Computed values

Calculations on Ni2In-type SrF2 (P63/mmc) with DFT-r2SCAN yield a calculated energy band gap of 7.03 eV.

With MACE-MPA-0 (machine-learned potential), we obtain for LaAg₂Au₂In (Imm2, orthorhombic) a K0 of 74 GPa.

Calculations on YNiB₂ (Amm2, orthorhombic) (+1.5% [100] uniaxial strain) with DFT-r2SCAN (remark: without LO-TO splitting) yield a highest phonon wavenumber at q = 0 (without LO–TO splitting) of 1020 cm⁻¹.

Calculations on LaCu₂Zn₂ (I4/mmm, tetragonal) (ε_biax = +3% in the (110) plane) with r²SCAN+D3(BJ) yield a calculated energy band gap of 0.00 eV.